First-principles data

3C-SiC in F-43m, B on C's site next to a vacancy of C, 3C polytype, charge 0, spin 1/2, about Cs symmetry, nucleus: C with 4 Si at 1.86 to 1.89 Å, 3.72 Å from the atom with the most spin, mean of 2 alike
functional: PBEsol on HSE06 geometries
remark: not a gapped ground state in this method
carbon-13 contact hyperfine coupling: 10.2 MHz
dipolar part of the ¹³C hyperfine interaction, (A∥ − A_iso)/2: 1.37 MHz
Voronoi atomic spin population ρ: 0.015 electrons

diamond (carbon), Hg(C) center, charge -1, spin 1/2, about C3v symmetry, nucleus: C with 4 C at 1.49 to 1.57 Å, 1.49 Å from the atom with the most spin, mean of 3 alike
functional: PBEsol on HSE06 geometries
remark: a mean over unlike nuclei or directions
carbon-13 contact hyperfine coupling: -12.9 MHz
dipolar part of the ¹³C hyperfine interaction, (A∥ − A_iso)/2: -0.97 MHz
Voronoi atomic spin population ρ: 0.004 electrons